Computed values

With HISS + transition-state theory with r²SCAN prefactors, we obtain for low-density amorphous InGaZnO4 (4.75 g/cm³) with an O vacancy (site average) (remark: a learned potential made the glass; not checked against measurements; in r2SCAN it would probably ionise first at most sites; a larger cell would probably lower r2SCAN's barrier at most sites) an order of magnitude (log10) of the per-second rate of the vacancy's lowest-barrier move at 100 °C, charge state 0 of -11.0, an order of magnitude (log10) of the per-second rate of the vacancy's lowest-barrier move at 250 °C, charge state 0 of -4.0 and an order of magnitude (log10) of the per-second rate of the vacancy's lowest-barrier move at 400 °C, charge state 0 of 0.0.